Compound, Symmetry, Functional, Result
monoclinic EuRbPS4, P2_1/m, r2SCAN+rVV10, electron effective mass for density of states calculations 0.74 m_e; electron effective density of states (Nc) at 300 K 1.6e+19 cm⁻³; E(next same-spin CB) − E(lowest CB) 0.34 eV; energy separation to the opposite-spin conduction band minimum 0.01 eV; hole DOS mass m_dh 16 m_e; effective density of states for holes at T = 300 K 1.6e+21 cm⁻³
Gd2YMg3AuGa2, Amm2, r2SCAN meta-GGA, orbital-resolved DOS at E_F for Gd 5d (eV⁻¹ per Gd atom) 0.57; orbital-resolved DOS at E_F for Gd 4f (eV⁻¹ per Gd atom) 0.024; orbital-resolved DOS at E_F for Y 4d (eV⁻¹ per Y atom) 0.65; orbital-resolved DOS at E_F for Au 5d (eV⁻¹ per Au atom) 0.027; orbital-resolved DOS at E_F for Ga 4s (eV⁻¹ per Ga atom) 0.010; orbital-resolved DOS at E_F for Ga 4p (eV⁻¹ per Ga atom) 0.40
tetragonal Ca2ScRh5Si2 (calcium scandium rhodium silicide), P4/mbm, r2SCAN meta-GGA, mean Bader charge on calcium atoms 1.35 e; mean Bader charge on scandium atoms 1.58 e; mean Bader charge on rhodium atoms -1.17 e; mean Bader charge on silicon atoms 0.79 e
monoclinic Ni2Pt3Cu4 intermetallic, C2/m, r2SCAN meta-GGA, magnetization 0.19 T; spin polarization at the Fermi level -46 %
CrRh6Ir2, C2/m, r2SCAN meta-GGA, average QTAIM atomic volume of Cr 9.2 Å³; average QTAIM atomic volume of Rh 13.8 Å³; average QTAIM atomic volume of Ir 15.7 Å³
monoclinic lutetium calcium oxyborate, Cm, r2SCAN shifted to the HSE06 gap, direct optical absorption onset E_onset at 1 μm⁻¹ 6.72 eV; calculated offset of the absorption onset above the band gap 0.48 eV; direct optical absorption onset E_onset at 10 μm⁻¹ 7.61 eV; direct-transition absorption coefficient α(589 nm) 0.00 per μm; η_max of an ideal 0.5 μm thick solar cell (direct transitions only) 0.0 %
C20H28N6O6, P-1, r2SCAN+rVV10, electron effective mass at 8° from the b axis 1.1 m_e; electron effective mass along a direction 8° from [100] 2.9 m_e
Y4BiP2, Cmcm, r2SCAN+rVV10, DOS-weighted average of E − E_F over occupied P 3p states -3.21 eV
orthorhombic VRh2Ir intermetallic, Amm2, r2SCAN meta-GGA, formation energy per atom -0.5 eV per atom
Li4PbPdO6, C2, r2SCAN meta-GGA, compression modulus 90 GPa
tetragonal La2Pt4Zn3Ga intermetallic, P-4m2, r2SCAN meta-GGA, unscreened Drude plasma energy 4.22 eV; minimum unscreened ħω_p over polarizations 3.36 eV; energy of the lowest-lying plasmon 12.06 eV; plasmonic figure of merit −ε′/ε″ at 633 nm 0.49; total solar absorptance of an opaque surface 37 %; luminous transmittance of a 10 nm thick film 36 %
monoclinic La3Cu4Zn2 intermetallic, C2/m, r2SCAN meta-GGA, electric field gradient V_zz at Zn 7.74 ×10²¹ V/m²; η of the EFG at Zn 0.03; Zn quadrupolar coupling constant C_Q (absolute value) 22.8 MHz; frequency of the uppermost Zn NQR line 6.85 MHz